Computed values

We ran scalar-relativistic MP2 on an isolated pair of neutral He and Sr atoms (lowest electronic state found, spin-unrestricted) (remark: unlike r2SCAN's) and found that its net number of unpaired electrons at 0.5 Å is 0.00.
We ran optB88-vdW//rev-vdW-DF2 on NO on a ScSi(010) surface terminated by both Sc and Si atoms (indexed with c < a < b) (remark: the same calculation in rev-vdW-DF2 missed its lab check on binding energies) and found that its harmonic ΔG_ads at 200 °C, 10 Pa is -2.40 eV, its harmonic ΔG_ads at 300 °C, 10 Pa is -2.15 eV and its harmonic ΔG_ads at 400 °C, 10 Pa is -1.90 eV.
We ran r2SCAN+rVV10 on MgCp2 adsorbed on fluorinated monoclinic ZrO2(-111), with 18.0 F per nm² (molecularly adsorbed at 0.75 per nm²) (remark: partly dissociated, with a bond stretched by over 18%; the surface is metastable, as it has a lower form; a bond of the surface opens) and found that its Bader charge on the adsorbate (net, positive for electron loss) is 0.42 e and its vacuum level shift upon adsorption is -0.20 eV.
When a bromine substitutional on germanium in ordered Ge0.25Si0.75 (space group P-4m2) (chemically ordered alloy) is calculated with DD-RSH-CAM, the closest bromine–silicon distance, charge state 0 is 2.54 angstrom and the Br off-site displacement, q = 0 is 0.47 angstrom.
When the Σ21 (541)[-111] symmetric tilt grain boundary in bcc Fe is calculated with RPBE (remark: the same calculation in r2SCAN missed its lab check), the GB energy is 1.400 J m⁻².
When the gas-phase electron-impact dissociative ionization CH2F2 + e⁻ → F⁺ + CH2F + 2e⁻ is calculated with B2GP-PLYP-D3(BJ)//ωB97X-D3(BJ) (remark: this method's mean absolute error is over its lab check's limit), the thermodynamic energy threshold E_thr at 0 K is 22.37 eV.
When one V atom on a free-standing trigonal-prismatic (1H) WS2 monolayer missing two adjacent S atoms from its upper face (adatom arriving from the upper side, at its relaxed position, 79-atom periodic layer) is calculated with r2SCAN+rVV10, the highest occupied level relative to vacuum on the atom side is -5.37 eV and the E_LUMO − E_vac (atom side) is -4.31 eV.
When MoCl5 adsorbed on a full inhibitor layer of butanethiol (bound by BuSH + OH* → C4H9S* + H2O; 5.6 per nm²), less one molecule per cell, on OH-covered Cu2O(100) (5.6 bridging OH per nm²), a model for native Cu oxide (surface cell area 1.43 nm²) is calculated with transition-state theory on HSE06-D3(BJ)//r2SCAN+rVV10 (remark: not checked against measurements; its electronic state is in doubt; with estimated vibrations), the Arrhenius activation energy of molecular desorption at 400 °C is 1.59 eV, the decadic logarithm of the molecular desorption rate constant in s⁻¹ at 250 °C is 2.8, the decadic logarithm of the molecular desorption rate constant in s⁻¹ at 400 °C is 6.3 and the decadic logarithm of the molecular desorption rate constant in s⁻¹ at 550 °C is 8.4.
We ran PW6B95-D3(BJ)//ωB97X-D3(BJ) on the reactant complex of the gas-phase reaction Zr(N(CH3)2)4 + SiH3NHSiH3 → Zr(N(SiH3)2)(N(CH3)2)3 + HN(CH3)2 (singlet; second reactant: a molecular model of an imide bridge; surface modeled: silicon nitride) (remark: not checked against measurements) and found that its enthalpy at 298 K with respect to the infinitely separated reactants is -47.0 kJ/mol.
We ran ωB97M-V/SMD//B3LYP-D4 on the second intermediate of Si-O bond breaking in the aqueous etching of SiO2 by HF (modeled with the Si(OH)2F-OSiH3 cluster) (no further explicit waters, etchant at 1 mol/L, associative path; at this point: adduct) and found that its WBI of the Si–O bond to the leaving group is 0.32, its IAO net charge q(Si) of the central atom is 2.00 e and its net atomic charge of the leaving O from IAO population analysis is -0.82 e.
We ran r2SCAN meta-GGA on the Σ21 (541)[-111] symmetric tilt grain boundary in bcc Ta (remark: not checked against measurements) and found that its W_sep (perfect crystal, cleaved on the boundary planes) is 5.50 J m⁻².
We ran binary-encounter-Bethe (BEB) theory on Hartree-Fock orbitals with an ωB97M-V threshold on gaseous CCl3O (name: trichloromethoxy radical) (remark: not checked against measurements) and found that its total electron ionization cross section at 12 eV is 0.0564 Å², its total electron ionization cross section at 15 eV is 0.916 Å², its total electron ionization cross section at 20 eV is 3.33 Å², its total electron ionization cross section at 30 eV is 7.06 Å², its total electron ionization cross section at 50 eV is 10.4 Å² and its total electron ionization cross section at 70 eV is 11.3 Å².
We ran a mean-field microkinetic model on RPBE//rev-vdW-DF2 (worse than guessing on published processes) on thermal ALD of Mo on Mo(110) using MoO2(acac)2 followed by H2O2 (doses: 10 Pa for 2 s then 100 Pa for 10 s, with 5 s purges, acac: acetylacetonate) (remark: this model missed its lab check; the model has no sink for the precursor's carbon, so any that stays limits growth; saturation is unsure, as dense layers rebuild the surface; no growth of Mo, with solid C favoured; that may be false, as this functional puts deposition too far uphill) and found that its net Mo atom uptake per ALD cycle at 100 °C is 0.00 atoms/nm².
We ran PBE0-D3(BJ)/SMD//B3LYP-D4 with no outer waters on the reaction [TaO(OH)3(H2O)2] + C2H4O2 ⇌ [Ta(C2H3O2)(OH)4(H2O)] + H2O in aqueous solution (ligand, in any protonation state: acetate) (remark: not checked against measurements, and ωB97M-V/SMD's mean absolute error on binding constants is 8.1 log units) and found that its common logarithm of the reaction equilibrium constant at 25 °C is 5.1.
When an N vacancy near the interface of SiO2 on Si3N4 (layer: amorphous Si3N4, distance from interface 2: 6.2 Å, bonded atoms: 3 Si) is calculated with HISS (remark: one site in one model; a metastable level in HSE06; the same calculation in HSE06 missed its lab check), the -1/-2 trap level above the valence band edge of amorphous Si3N4 is 3.87 eV and the -2/-3 trap level above the valence band edge of amorphous Si3N4 is 3.93 eV.
We ran optB88-vdW//rev-vdW-DF2 on the reaction Co(acac)3* → Co(CH3C(O)CHC(CH2)O)(acac)2* + H* on Si-terminated CoSi2(111) (acac: acetylacetonate) (remark: the same calculation in rev-vdW-DF2 missed its lab check) and found that its forward barrier Ea,fwd, referenced to the adsorbed reactant is 1.05 eV and its apparent activation barrier, referenced to the gas-phase reactant is -0.03 eV.